First-principles data

## reactant complex (RC) for the ligand-exchange reaction MoBr₄ + AlH(CH₃)₂ → MoHBr₃ + Al(CH₃)₂Br in the gas phase, S = 1
ωB97X-D3(BJ) results
α minus β electron population on the first reactant's atoms: 1.93

## intermediate complex in the ligand exchange NiCl₂ + AlH₃ → NiHCl + AlH₂Cl in the gas phase, total spin 1, having the pre-existing bonds as well as the new ones
ωB97X-D3(BJ) results
α minus β electron population on the first reactant's atoms: 1.80

## gas-phase silyl-transfer TS leading from the reactants RhCl₃ and SiH₄ to the products Rh(SiH₃)Cl₂ and HCl, reaction path with spin multiplicity 3
ωB97X-D3(BJ) results
α minus β electron population on the first reactant's atoms: 2.04

## the product complex of the gas-phase ligand exchange RhF6 + Al(CH3)2Cl → RhClF5 + Al(CH3)2F, quartet
ωB97X-D3(BJ) results
α minus β electron population on the first reactant's atoms: 1.80